First-principles data

SrRuO<sub>3</sub> (I4/mmm)
functional: r2SCAN
density: 6.46 g/cm³
energy above competing phases: 9 meV/atom
cohesive energy: 5.37 eV/atom
states at Fermi level: 0.21 per eV per atom
lab value: SrRuO3 (orthorhombic, Pnma): density 6.484 g/cm³

Mn<sub>2</sub>Hg<sub>15</sub>O<sub>3</sub> (C2/m)
functional: r2SCAN
density: 11.92 g/cm³
cohesive energy: 1.57 eV/atom
states at Fermi level: 0.24 per eV per atom

Cs2BiF5 (I4mm)
functional: r2SCAN
density: 4.87 g/cm³
cohesive energy: 3.75 eV/atom

CaNi<sub>2</sub>Zn<sub>3</sub> (P6/mmm)
functional: r2SCAN
density: 6.37 g/cm³
energy above competing phases: 19 meV/atom
cohesive energy: 2.93 eV/atom
states at Fermi level: 0.46 per eV per atom

Li3AgO2 (Iba2)
functional: r2SCAN
density: 4.22 g/cm³
energy above competing phases: 62 meV/atom
cohesive energy: 3.70 eV/atom

SbCl<sub>5</sub> (P6<sub>3</sub>/mmc)
functional: r2SCAN+D4
density: 2.64 g/cm³
energy above competing phases: 22 meV/atom

C<sub>3</sub>H<sub>4</sub>OSe (P-1)
functional: r2SCAN+rVV10
density: 2.09 g/cm³
energy above competing phases: 337 meV/atom
cohesive energy: 4.31 eV/atom

BaMgIr<sub>2</sub>Si (P4/nmm)
functional: PBE
density: 9.52 g/cm³
cohesive energy: 5.08 eV/atom
states at Fermi level: 0.22 per eV per atom

Ba3(BO3)2 (C2/c)
functional: r2SCAN
density: 4.91 g/cm³
energy above competing phases: -91 meV/atom
cohesive energy: 6.26 eV/atom

K2Co2Te2Cl (Cmmm)
functional: r2SCAN+rVV10
density: 4.55 g/cm³
energy above competing phases: 95 meV/atom
cohesive energy: 3.48 eV/atom

Sr<sub>3</sub>NiTaO<sub>7</sub> (Cmcm)
functional: r2SCAN+U
density: 6.50 g/cm³
energy above competing phases: 8 meV/atom

Mn<sub>2</sub>NiN (I4/mmm)
functional: r2SCAN+rVV10
density: 6.95 g/cm³
energy above competing phases: 332 meV/atom
cohesive energy: 4.31 eV/atom
states at Fermi level: 0.34 per eV per atom

Fe<sub>3</sub>PtN (Pm-3m)
functional: r2SCAN+rVV10
density: 11.09 g/cm³
energy above competing phases: -25 meV/atom
cohesive energy: 5.38 eV/atom
states at Fermi level: 0.65 per eV per atom

NaZn<sub>4</sub>SbAs<sub>2</sub> (R-3m)
functional: r2SCAN
density: 5.33 g/cm³
energy above competing phases: 6 meV/atom
cohesive energy: 2.20 eV/atom
states at Fermi level: 0.071 per eV per atom

Mn<sub>5</sub>GeSb<sub>2</sub> (P2<sub>1</sub>/m)
functional: r2SCAN
density: 6.55 g/cm³
cohesive energy: 3.20 eV/atom
states at Fermi level: 0.46 per eV per atom

Ba<sub>2</sub>Fe<sub>3</sub>O<sub>7</sub> (R3m)
functional: r2SCAN+U
density: 4.10 g/cm³
energy above competing phases: 63 meV/atom